Calculations on the reaction O-H* + Hf(OtBu)4 → O-Hf(OtBu)3* + tBuOH (Hf(OtBu)4 = tetrakis(tert-butoxo)hafnium) at a full inhibitor layer of acetic acid (bound by AcOH + OH* → C2H3O2* + H2O; 3.4 per nm²) on amorphous SiO2 with 4.1 OH per nm² (1.45 nm² cell) with r²SCAN+rVV10 (remark: an unconfirmed saddle; one patch of a glass that a learned potential made; the slab has a lower form) yield a d_short(H-O) of the reacting pairs at the TS of 1.22 angstrom, a larger reactive H-O separation at the transition state of 1.24 angstrom, a d_short(Hf-O) of the reacting pairs at the TS of 2.17 angstrom and a larger reactive Hf-O separation at the transition state of 4.02 angstrom.